## F<sub>2</sub>HLi (P6<sub>3</sub>/mmc), neutral fluorine monovacancy, calculated in a cell of 32 atoms
HSE results
calculated largest gap near E<sub>F</sub>: 4.462 eV
calculated highest occupied to lowest unoccupied eigenvalue gap: 4.462 eV
M<sub>tot</sub> per cell: 1 Bohr magnetons
largest local spin magnetic moment μ<sub>spin</sub>: 0.338 Bohr magnetons

## B<sub>2</sub>S<sub>5</sub>Sr<sub>2</sub> (P1), barium substitutional on strontium (8-fold site), on 1 of 8 sublattice sites
HSE results
cell parameter a: 5.724 angstrom
unit-cell parameter b: 6.119 angstrom
c: 8.070 angstrom
mean distance between the dopant and its 8 nearest neighbours: 3.171 angstrom
relative change in mean atomic volume: 1.441 %

## ZrTiCu (P4/nmm), (100) surface, 7.6 Å film
r²SCAN results
DOS near E<sub>F</sub> (about ±0.2 eV): 1.063 states/eV per atom

## Li10CuAgO8 (C2/m)
GGA-PBEsol results
E<sub>f</sub>: -1.59 eV per atom

## Cr2Pd9Zn (P4/mmm), Ti substituting for Cr, 1 in 8
r²SCAN results
remark: not the ground state
DOS near E<sub>F</sub> (about ±0.4 eV): 1.022 states/eV per atom
spin polarisation of the electronic states near the Fermi level: 33.12 %
M<sub>tot</sub> per cell: 20.33 Bohr magnetons
largest local spin magnetic moment μ<sub>spin</sub>: 3.362 Bohr magnetons

## (010)-oriented CoNb<sub>2</sub>Si<sub>2</sub> surface (C2/m), d<sub>slab</sub> = 7.3 Å
GGA-PBEsol results
specific surface energy: 2.98 J m-2

## EuIrSn2 (Cmcm), (001) surface, 15.0 Å film
GGA-PBEsol results
nearest-neighbor distance averaged over all atoms: 2.781 angstrom
vertical distance between the film's topmost and bottommost nuclei: 14.03 angstrom
smallest interatomic separation: 2.672 angstrom

## (001)-oriented CuKS surface (Pnma), d<sub>slab</sub> = 15.5 Å
PBEsol+D3 results
E<sub>vac</sub> − E<sub>VBM</sub>: 3.46 eV

## (110)-oriented AuCu<sub>4</sub> surface (I4/mmm), d<sub>slab</sub> = 7.7 Å
OFR2 results
DOS near E<sub>F</sub> (about ±0.2 eV): 0.301 states/eV per atom

## Sn2Ge6Se7Te (Cm), Al substituting for Ge (site 1 of 5), 1 in 12
MACE-MPA-0 (machine-learned potential) results
remark: doubtful: it includes the strain energy of another functional's geometry
energy of substitution: -0.26 eV

## (100)-oriented Bi<sub>2</sub>SeTe<sub>2</sub> surface (P2<sub>1</sub>/m), d<sub>slab</sub> = 12.3 Å
PET-MAD-S 1.6 (machine-learned potential) results
specific surface energy: 0.13 J m-2

## Co<sub>2</sub>Ir<sub>3</sub>NiY<sub>6</sub>Zn<sub>3</sub> (Imm2)
GGA-PBEsol results
DOS near E<sub>F</sub> (about ±0.4 eV): 0.691 states/eV per atom
formation energy referenced to the Imm2 phases of Y<sub>2</sub>IrCoZn and Y<sub>2</sub>IrNiZn: 0.433 meV atom⁻¹

## Pd3Au3Cu2 (Immm), (100) surface, 9.8 Å film
r²SCAN results
nearest-neighbor distance averaged over all atoms: 2.640 angstrom
vertical distance between the film's topmost and bottommost nuclei: 7.884 angstrom
smallest interatomic separation: 2.564 angstrom

## Ba2CaReO6 (I4/m), (100) surface, 11.8 Å film
MGGAC results
E<sub>vac</sub> − E<sub>F</sub>: 2.72 eV

## Co<sub>4</sub>PSi<sub>3</sub>Y<sub>2</sub> (P4mm)
GGA-PBEsol results
remark: doubtful: the average over energy may be far from the value at the Fermi level itself, and can even change the other way
spin polarisation of the electronic states near the Fermi level: 6.32 %

## Ge<sub>3</sub>Ti<sub>5</sub> (P6<sub>3</sub>/mcm), gold substitutional on titanium (15-fold site), on 1 of 20 sublattice sites
optB88-vdW results
remark: doubtful: it includes the strain energy of another functional's geometry
energy of substitution: 1.17 eV